DFT results

* YCuPb (P6_3/mmc, hexagonal): r2SCAN heat of formation -0.47 eV/atom
* BaBiF6 (C2/m, monoclinic): r²SCAN+D3(BJ) heat of formation -2.97 eV/atom
* InMn2Rh3 (P4/mmm, tetragonal): LDA (remark: doubtful: it includes the strain energy of another functional's geometry) heat of formation -0.04 eV/atom
* ordered Ba0.8Ca0.2Te (R-3m, rhombohedral): TM (remark: doubtful: it includes the strain energy of another functional's geometry) heat of formation -1.82 eV/atom
* VW8 (I4/mmm, tetragonal): SevenNet-0 (machine-learned potential) heat of formation -0.08 eV/atom
* MgNiGe2 (Cmcm): BLYP (remark: doubtful: it includes the strain energy of another functional's geometry) heat of formation -0.06 eV/atom
* CeNiCd (P-62m, hexagonal): PBEsol heat of formation -0.25 eV/atom
* CdHg3ZnTe5 (R3m): vdW-DF2 heat of formation -0.16 eV/atom
* Y2InAlN4 (C2/m): PBEsol heat of formation -1.12 eV/atom
* LaTiNO2 (Pmma, orthorhombic): r2SCAN heat of formation -3.02 eV/atom
* NiSi2P3 (Cm, monoclinic): PBEsol heat of formation -0.26 eV/atom
* TiTa2WS8 (P2/m): BEEF-vdW heat of formation -1.00 eV/atom